B on Al's site in AlSb (space group F-43m) was studied in HSE, where its sole stable charge state equals 0.00 e.
La incorporated on the As sublattice (La_As) in As2Se3 (space group C2/m) (on the 4i site with 3 Se neighbours at a mean 2.47 Å) was studied in HSE (remark: this method missed its lab check), where its sole stable charge state equals 0.00 e.
In incorporated on the Sb sublattice (In_Sb) in rhombohedral Sb2Te3 (space group R-3m) was studied in r2SCAN+rVV10 with HSE06 band edges (remark: a further charge may be stable; this method missed its lab check), where its sole stable charge state equals 0.00 e.
Within HSE, interstitial O in diamond cubic Si (space group Fd-3m) (remark: a further charge may be stable; a lower state may be missing; this method missed its lab check) is found to have a sole stable charge state of 0.00 e.
Gd on Ga's site in CuAu-ordered GaAlAs2 (space group P-4m2) (an ordered alloy) was studied in HSE, where its sole stable charge state equals 0.00 e.
In on Ga's site in zinc-blende GaAs (space group F-43m) was studied in DD-RSH-CAM, where its sole stable charge state equals 0.00 e.
Within DD-RSH-CAM, Fe incorporated on the Cd sublattice (Fe_Cd) in CdTe (remark: this method missed its lab check) is found to have a sole stable charge state of 0.00 e.
Within DD-RSH-CAM, O in an interstitial position (O_i) in 2H-WS2 (remark: a further charge may be stable; a lower state may be missing; this method missed its lab check) is found to have a sole stable charge state of 0.00 e.
Within DD-RSH-CAM, La incorporated on the In sublattice (La_In) in InN (remark: this method missed its lab check) is found to have a sole stable charge state of 0.00 e.
Pd in an interstitial position (Pd_i) in zincblende GeSi (space group F-43m) was studied in r2SCAN with HSE06 band edges (remark: a lower state may be missing; a further charge may be stable), where its sole stable charge state equals 0.00 e.
Mn on Ge's site in α-GeTe (space group R3m) was studied in HSE (remark: this method missed its lab check), where its sole stable charge state equals 0.00 e.
Within r2SCAN with HSE06 band edges, Ga on Al's site in wurtzite AlN (space group P63mc) is found to have a sole stable charge state of 0.00 e.
Within r2SCAN with HSE06 band edges, Na in an interstitial position (Na_i) in alpha-TeO2 (remark: the carriers may be the host's own; a lower state may be missing; a further charge may be stable) is found to have a sole stable charge state of 1 e.
In incorporated on the Zr sublattice (In_Zr) in baddeleyite (ZrO2) was studied in r2SCAN with HSE06 band edges (remark: a further charge may be stable; this method missed its lab check), where its sole stable charge state equals -1 e.
Gd incorporated on the Ga sublattice (Gd_Ga) in GaN was studied in r2SCAN with HSE06 band edges, where its sole stable charge state equals 0.00 e.
Within HSE, Zr on a lattice site (Zr_Ge) in Ge (remark: a further charge may be stable; this method missed its lab check) is found to have a sole stable charge state of 0.00 e.
Within r2SCAN with HSE06 band edges, Ga incorporated on the Al sublattice (Ga_Al) in YAG (Y3Al5O12) (space group Ia-3d) (on the 24d site with 4 O neighbours at a mean 1.77 Å) is found to have a sole stable charge state of 0.00 e.
Within DD-RSH-CAM, Ge incorporated on the Sn sublattice (Ge_Sn) in alpha-SnO (remark: this method missed its lab check) is found to have a sole stable charge state of 0.00 e.
Within r2SCAN with HSE06 band edges, Li incorporated on the Cu sublattice (Li_Cu) in Cu2O (space group Pn-3m) is found to have a sole stable charge state of 0.00 e.
O incorporated on the S sublattice (O_S) in 2H-MoS2 (space group P63/mmc) was studied in HSE, where its sole stable charge state equals 0.00 e.
Within r2SCAN+rVV10 with HSE06 band edges, O incorporated on the S sublattice (O_S) in 1T-HfS2 (space group P-3m1) is found to have a sole stable charge state of 0.00 e.
Sn incorporated on the Si sublattice (Sn_Si) in 4H-SiC (on the 2b site with 4 C neighbours at a mean 1.89 Å) was studied in DD-RSH-CAM, where its sole stable charge state equals 0.00 e.
Within DD-RSH-CAM, O in an interstitial position (O_i) in c-BAs (remark: a further charge may be stable; a lower state may be missing; this method missed its lab check) is found to have a sole stable charge state of 0.00 e.
Within r2SCAN+rVV10 with HSE06 band edges, La incorporated on the Bi sublattice (La_Bi) in BiSbTe3 (space group P2/m) (an ordered alloy) (remark: this method missed its lab check) is found to have a sole stable charge state of 0.00 e.
Zn on Cd's site in wurtzite CdS (space group P63mc) was studied in r2SCAN+rVV10 with HSE06 band edges, where its sole stable charge state equals 0.00 e.
Within HSE, In incorporated on the As sublattice (In_As) in monoclinic As2Te3 (on the 4i site with 6 Te neighbours at a mean 2.87 Å) (remark: a further charge may be stable; this method missed its lab check) is found to have a sole stable charge state of 0.00 e.
Within HSE, Sb incorporated on the P sublattice (Sb_P) in In4AsP3 (space group P-43m) (an ordered alloy) is found to have a sole stable charge state of 0.00 e.
Within HSE, W incorporated on the Mo sublattice (W_Mo) in 2H-MoSe2 (remark: a further charge may be stable) is found to have a sole stable charge state of 0.00 e.
Within r2SCAN with HSE06 band edges, Ga on Al's site in ScAl7N8 (space group Cm) (an ordered alloy, on the 2a site with 4 N neighbours at a mean 1.91 Å) is found to have a sole stable charge state of 0.00 e.
Within HSE, B incorporated on the Ga sublattice (B_Ga) in GaSb is found to have a sole stable charge state of 0.00 e.
Within DD-RSH-CAM, O incorporated on the Si sublattice (O_Si) in FeSi-type RuSi (space group P213) (remark: a further charge may be stable; this method missed its lab check) is found to have a sole stable charge state of 0.00 e.
Interstitial Ar in zinc-blende AlAs (space group F-43m) was studied in DD-RSH-CAM (remark: a lower state may be missing; this method missed its lab check), where its sole stable charge state equals 0.00 e.